Within PBEsol, the band of the antisymmetric N-H stretch of NH2 bonded to Si (one mode per cell) at the reacting site after the step NH3(g) → NH2* + H* (at two bonded surface atoms (bare Si and bare Si)) on otherwise H-terminated Si(110) (1.3 nm² cell) (remark: not checked against measurements; the product may have lower forms; rough, from few k-points) is found to have an IR band intensity per simulation cell (sum over both field directions parallel to the surface) of 78 km/mol.
Within rev-vdW-DF2, the band of the symmetric Hf-C stretch of CH bonded to two C and Hf (mixed with the skeletal bend at N bonded to two C and Hf; skeletal bend at HfH bonded to five C, N and O; 2 modes per cell) at the reacting site after the step O-Hf(C5H5)(NMe2)2* → O-HfH(C5H5)(NMe2)* + MeN=CH2 (earlier: HfCp(NMe2)3 binds at O-H and loses NMe2 as HNMe2) on Q³ α-cristobalite SiO2(101) surface (4.9 SiOH nm⁻²) (1.6 nm² cell) (remark: not checked against measurements; the product may have lower forms; less sure, as it couples to atoms that were held) is found to have an absolute IR intensity A per cell (E-field perpendicular to the surface) of 1.7 km/mol.
Within r2SCAN+rVV10, the band of the C-H stretch of CH2 bonded to C and N (the 2nd highest in wavenumber of 3 such; 3 modes per cell) at the reacting site after the step Hf(NEtMe)4 → Hf(NEtMe)3* + NEtMe* on bare β-Si3N4(0001) (1.5 nm² cell) (remark: not checked against measurements; the product may have lower forms) is found to have an absolute IR intensity A per cell (E-field perpendicular to the surface) of 33 km/mol.